Calculated properties

With LAK on r2SCAN geometries, we obtain for MgZnO2 (Pmc21) with Al on 6.25% of the Mg sites (1.3×10²¹ cm⁻³) (ordered alloy, periodic array of neutral dopants, at the undoped r2SCAN lattice, no spin-orbit coupling) (remark: not checked against measurements) an EF relative to the CB edge (undoped host, equal number of excess electrons, jellium countercharge) of 1.086 eV. With TASK on r2SCAN geometries, we obtain for wurtzite CdS, space group P6₃mc (No. 186), doped with Br at 2.78% of the S sites (5.5×10^20 cm^-3) (non-SOC calculation, ordered array of charge-neutral dopants, undoped r2SCAN+rVV10 cell parameters) (remark: not checked against measurements) an EF − EC of 0.818 eV.